First-principles data

crystal  symmetry  method  result
CrRh6Ir2  C2/m  r2SCAN meta-GGA  Cr 3d PDOS per atom integrated over occupied states 4.9; E_F-referenced center of mass of the occupied Cr 3d partial DOS -2.30 eV; Rh 4d PDOS per atom integrated over occupied states 8.2; E_F-referenced center of mass of the occupied Rh 4d partial DOS -3.19 eV; Ir 5d PDOS per atom integrated over occupied states 7.8; E_F-referenced center of mass of the occupied Ir 5d partial DOS -3.61 eV
ZnNiPuO6  C2/c  r2SCAN+U  m_e* (21° from [101]) 7.7 m₀; electron effective mass along [010] 7.8 m₀; m_e* (9° from [10−1]) 43 m₀